Calculated properties

Crystal & System & Method & Remark & Log10 of the forward rate constant in s⁻¹ (200 °C) & Log10 of the forward rate constant in s⁻¹ (300 °C) & Log10 of the forward rate constant in s⁻¹ (400 °C) \\
\hline
the reaction SiH(CH3)3* → Si(CH3)3* + H* on Mo(110) precovered with 7.1 CH3 per nm² & 1.12 nm² cell & harmonic transition-state theory on optB88-vdW//rev-vdW-DF2 & the same calculation in rev-vdW-DF2 missed its lab check on clean surfaces' barriers; may be too fast, as any rise to the separated fragments isn't counted & 4.7 & 5.8 & 6.5 \\